crystal & space group & system & theory & remark & E_vac − E_CBM [eV] & expt. \\
\hline
BaHCl & - & (100) film, about 9 Å thick, with Sr for the outermost Ba & HSE06@PBE & - & 1.22 & - \\
TaNbAsP & Pc & (010) surface, 14.5 Å film & r²SCAN & - & 3.94 & - \\
Bi₂Te₂Se & R3̄m & two-dimensional (2D) nanosheet, 2 layers & PBE+D3 & - & 4.59 & - \\
cubic cadmium(II) telluride & - & (110) surface plane, 9.1 Å film & vdW-DF & - & 3.62 & CdTe (F-43m): electron affinity 4.4 eV (approximate value) \\
ordered Sn₀.₅Ge₀.₅Te & Cm & (010) surface plane, 4.3 Å film & PBEsol & - & 3.95 & - \\
Lu2Si3N4O3 & P-421m & (100) surface, 11.4 Å film & r²SCAN & - & 2.98 & - \\
BiSbSTe₂ & - & two-dimensional (2D) nanosheet & PBEsol & doubtful & 4.07 & - \\
In2SbBi & R3m & (11-20) surface, 7.2 Å film & PBE & - & 4.14 & - \\